Q: What does PBEsol give for orthorhombic Cu5AuSn2 [No. 38] (-0.5% (010) biaxial strain)?
A: The N(E) within ~0.2 eV of EF is 0.260 states/eV per atom.

Task: estimate the LDA result for CsCl-type CoSi (under biaxial strain of +3.6% in the (111) plane, other dimensions fixed).
Answer: N(E) within ~0.2 eV of EF 0.858 states/eV per atom, mean Fermi speed 2.520 10⁵ m/s, spin polarization around the Fermi energy -55.63 %, maximum local spin moment 0.566 μ_B, strain energy per atom 38.02 meV per atom and mean in-plane normal stress in the tension-positive convention 15.10 GPa

Task: estimate the PET-MAD-S 1.6+D3(BJ) (machine-learned potential) result for Sc2InGaY2N6 [C2].
Answer: arithmetic mean of the Voigt and Reuss shear moduli 58.41 GPa, Hill-averaged Young's modulus 156.5 GPa, isotropic Poisson ratio (VRH) 0.340, aggregate compressional wave velocity VP 6.325 km s⁻¹, transverse acoustic velocity vT in polycrystalline form 3.117 km s⁻¹ and Debye temperature from elastic constants 450.8 K

Task: estimate the PET-OMAD-S (machine-learned potential) result for Ge9Si [I-4m2].
Answer: mean atomic volume 22.5 Å^3/atom

Task: estimate the SevenNet-l3i5 (machine-learned potential) result for GeSiO4 [C2].
Answer: lowest zone-center optical phonon frequency (negative if imaginary) 35.30 1/cm

Task: estimate the PBEsol result for triclinic Ga6As3PSb2 [No. 1] (+1.5% (001) biaxial strain).
Answer: mean atomic volume 24.6 Å^3/atom

Q: What does r²SCAN give for trigonal Al2InGa3As6 [No. 157]?
A: The mean atomic volume is 23.7 Å^3/atom.

Task: estimate the MACE-MPA-0 (machine-learned potential) result for rhombohedral RhCo3Pt [No. 160] (+1.6% (0001) biaxial strain).
Answer: mean atomic volume 13.2 Å^3/atom